Calculated properties

Within PBEsol, a 2D form of MoVS3Se is found to have a N(E) within ~0.4 eV of EF of 0.579 states/eV per atom.
A (010) slab of monoclinic Sr2MgPt2Sn3 (Cm, monoclinic) (4.4 Å thick film) was studied in r2SCAN, where its vacuum work function equals 3.4 eV.
Hf2Ta3Nb3C8 (C2/m) was studied in optB86b-vdW (remark: doubtful: it includes the strain energy of another functional's geometry), where its ΔEf equals -0.8 eV/atom.
orthorhombic Zr2Zn3 (Fdd2, orthorhombic) was studied in PBEsol, where its N(E) within ~0.2 eV of EF equals 0.956 states/eV per atom, its polycrystalline shear modulus in the Voigt-Reuss-Hill approximation equals 55.33 GPa, its VRH Young's modulus equals 143.2 GPa, its Poisson's ratio νH in the Hill approximation equals 0.294, its speed of sound (longitudinal, polycrystalline) equals 5.094 km/s and its vt (polycrystal) equals 2.752 km/s.
orthorhombic GeO2 (Pna2_1, orthorhombic) was studied in HSEsol, where its computed Eg equals 5.6 eV. In the lab, GeO2 (rutile, P42/mnm) shows a band gap of 4.6 eV.
The (100) surface of MgLaPd2Zn (I-4m2) (6.0 Å film) was studied in r2SCAN+SOC (remark: doubtful), where its vacuum work function equals 3.7 eV.
Within PET-MAD-S 1.6 (machine-learned potential), Zr2Ti2BiSb (I4mm) is found to have a ΔEf of -0.5 eV/atom.
Within SevenNet-l3i5 (machine-learned potential), trigonal Ba2Ag (P-3m1, trigonal) is found to have a ΔEf of -0.2 eV/atom.